Calculated properties

optB86b-vdW run on C3 Nb1 Ta3 W2 (P3m1, trigonal) finished: calculated band gap = 0.00 eV
r2SCAN meta-GGA run on Ca1 Y1 Zn4 (Immm, orthorhombic) finished: lowest optical phonon at the zone centre (negative if imaginary) = -45.38 cm⁻¹
HSE12 run on Ba2RuAlO6 (Fm-3m), +4.5% shear strain between [110] and [001] (remark: not the ground state) finished: largest spin moment on one atom = 1.813 μB, energy relative to the unstrained cell = 10.86 meV/atom, shear stress = 6.396 GPa
DFT (PBEsol) run on Cu3TaS2Te2 (Cmm2), at 2 GPa finished: volume = 21.6 Å³ per atom
optB88-vdW run on CrCo2Al (Fm-3m) finished: magnetic moment = 0.75 μB per atom; vs observed: saturation moment per atom 0.375 μB (L2_1, polycrystal, annealed 1200 K, 24 h)
DFT (PBEsol) run on In2GaAlSb3As (P1), -2% biaxial strain in the (001) plane (remark: without LO-TO splitting) finished: highest zone-center phonon = 336 cm⁻¹
DFT (PBEsol) run on SnGe3S2Se2 (R3m), at 6 GPa finished: volume = 19.8 Å³ per atom
BEEF-vdW run on Ta1 V4 (I4/m, tetragonal) finished: volume = 14.5 Å³ per atom
r2SCAN meta-GGA run on TiCuPt (P63/mmc) finished: density of states within about 0.2 eV of the Fermi level = 0.714 states/eV per atom, Drude plasma energy (mean over directions) = 5.052 eV, Drude plasma energy (in the basal plane) = 4.151 eV, Drude plasma energy (along c) = 6.489 eV, resistivity times mean free path, ρλ (mean over directions) = 9.589 10⁻¹⁶ Ω m², resistivity times mean free path, ρλ (in the basal plane) = 13.17 10⁻¹⁶ Ω m²
AM05 run on La6Zn4AlIn (I4/mmm) finished: density of states within about 0.4 eV of the Fermi level = 0.904 states/eV per atom
r2SCAN meta-GGA run on NaVCl6 (R-3) (remark: doubtful: two programs disagree under PBEsol) finished: lattice constant a = 10.35 Å
HSE06 hybrid DFT run on CsHO (Cmc21), +3% biaxial strain in the (001) plane finished: calculated band gap = 5.07 eV
WC run on Ir1 Li1 Se2 (R-3m, rhombohedral), +1.5% biaxial strain in the (11-20) plane finished: calculated smallest direct gap = 0.784 eV
DFT (PBEsol) run on As1 Rh1 Se1 (P213, cubic), at 20 GPa (remark: without LO-TO splitting) finished: highest zone-center phonon = 330 cm⁻¹
r2SCAN meta-GGA run on ordered Cs0.5Rb0.5Te (Pmc21, orthorhombic), -2% biaxial strain in the (001) plane finished: calculated smallest direct gap = 1.245 eV
TM run on tungsten diboride (Pmmn, orthorhombic) finished: formation energy = -0.39 eV per atom